{"formula": "hcp Ru(0001) roughened by 0.75 monolayer of its own atoms on random lattice sites", "case": "2-sample average, 101 Å² lateral cell", "xc": "LAK + Boltzmann transport", "remark": "the same calculation in r2SCAN missed its lab check", "diffuse scattering fraction 1 - p (0 for specular scattering)": 0.727, "dρ/d(1/t) per surface in the thick-film limit [μΩ cm nm]": 5.21}
{"formula": "fcc Ir(111) with a C coverage of 7.8 atoms/nm², randomly deposited and annealed", "case": "2-sample average, 102 Å² lateral cell", "xc": "PBEsol + spin-orbit coupling + Boltzmann transport", "remark": "the same calculation in r2SCAN missed its lab check", "diffuse scattering fraction 1 - p (0 for specular scattering)": 0.847, "dρ/d(1/t) per surface in the thick-film limit [μΩ cm nm]": 5.28}
{"formula": "smooth, adsorbate-free (111)-oriented BCC Mo surface", "case": "cell cross-section parallel to the surface: 155 Å²", "xc": "r²SCAN + Boltzmann transport", "remark": "this method missed its lab check", "diffuse scattering fraction 1 - p (0 for specular scattering)": 0.957, "dρ/d(1/t) per surface in the thick-film limit [μΩ cm nm]": 11.05, "pre-relaxation diffuseness 1 - p of electron scattering (0 if perfectly specular)": 0.911, "surface-scattering contribution to the resistivity–thickness product per surface, thick-film limit, for fully diffuse scattering (p = 0) [μΩ cm nm]": 11.55}
{"formula": "fcc Cu(110) with one surface Cu vacancy per cell", "case": "cell cross-section parallel to the surface: 108 Å²", "xc": "LAK + Boltzmann transport", "remark": "the same calculation in r2SCAN missed its lab check", "diffuse scattering fraction 1 - p (0 for specular scattering)": 0.175, "(ρ_film − ρ_0)·t/2 for a thick film with two identical surfaces, averaged over current directions [μΩ cm nm]": 2.30, "surface-scattering contribution to the resistivity–thickness product per surface, thick-film limit, current along [1-10] [μΩ cm nm]": 1.52, "surface-scattering contribution to the resistivity–thickness product per surface, thick-film limit, current along [001] [μΩ cm nm]": 3.09, "effective diffuse-scattering area per defect [Å²]": 7.0, "rise in ρd above the clean-surface value, normalised to one defect per nm² [μΩ cm nm]": 0.92}
{"formula": "CsCl-type RuAl(110) surface with a 0.25 ML homoepitaxial adlayer of randomly occupied lattice sites", "case": "2-sample average, 101 Å² lateral cell", "xc": "LAK + Boltzmann transport", "remark": "the same calculation in r2SCAN missed its lab check on pure metals", "diffuse scattering fraction 1 - p (0 for specular scattering)": 0.733, "(ρ_film − ρ_0)·t/2 for a thick film with two identical surfaces, averaged over current directions [μΩ cm nm]": 8.03, "surface-scattering contribution to the resistivity–thickness product per surface, thick-film limit, current along [001] [μΩ cm nm]": 4.31, "surface-scattering contribution to the resistivity–thickness product per surface, thick-film limit, current along [1-10] [μΩ cm nm]": 11.75}
{"formula": "fcc Rh(111) with a F coverage of 8.0 atoms/nm², randomly deposited and annealed", "case": "2-sample average, 100 Å² lateral cell", "xc": "PBEsol + Boltzmann transport", "remark": "the same calculation in r2SCAN missed its lab check", "diffuse scattering fraction 1 - p (0 for specular scattering)": 0.922, "dρ/d(1/t) per surface in the thick-film limit [μΩ cm nm]": 4.82}
{"formula": "(100) surface of body-centered cubic tungsten with 8.1 oxygen atoms per square nanometer randomly deposited and then annealed", "case": "2-sample average, 161 Å² lateral cell", "xc": "PBEsol + spin-orbit coupling + Boltzmann transport", "remark": "the same calculation in r2SCAN missed its lab check; the bare face reconstructs in this cell", "diffuse scattering fraction 1 - p (0 for specular scattering)": 0.722, "dρ/d(1/t) per surface in the thick-film limit [μΩ cm nm]": 14.59}
{"formula": "fcc Al(100) with an O coverage of 15.7 atoms/nm², randomly deposited and annealed", "case": "2-sample average, 128 Å² lateral cell", "xc": "LAK + Boltzmann transport", "remark": "the same calculation in r2SCAN missed its lab check", "diffuse scattering fraction 1 - p (0 for specular scattering)": 0.635, "dρ/d(1/t) per surface in the thick-film limit [μΩ cm nm]": 7.36}